Computed values

formula; functional; remark; result
substitutional fluorine impurity (F_O) in low-density (5.24 g cm⁻³) amorphous InGaZnO₄; HISS; "a learned potential made the glass; not checked against measurements; a lower hop is often missed; one hop doesn't show how mobile it is"; standard deviation over sites of the lowest single-hop barrier (charge +1, F moves to another place) 0.76 eV
interstitial H in amorphous In2O3 (in cells of 150 atoms); HSE06 (relaxed in HSE06); "a learned potential made the glass; not checked against measurements; in r2SCAN it would probably ionise first at most sites; a larger cell would probably lower r2SCAN's barrier at most sites"; standard deviation over sites of the lowest single-hop barrier (charge -1, H moves among the metals) 0.33 eV
F_i in a-In-Ga-O (In:Ga = 2:1); r²SCAN; "a learned potential made the glass; not checked against measurements; a lower hop is often missed; one hop doesn't show how mobile it is"; standard deviation over sites of the lowest single-hop barrier (charge -1, F moves to another place) 0.48 eV
O-site F in amorphous Ga-Zn mixed oxide ([Ga]:[Zn] = 1:1); DD-PBE0; "a learned potential made the glass; not checked against measurements; a lower hop is often missed; one hop doesn't show how mobile it is"; standard deviation over sites of the lowest single-hop barrier (charge +1, F moves to another place) 0.44 eV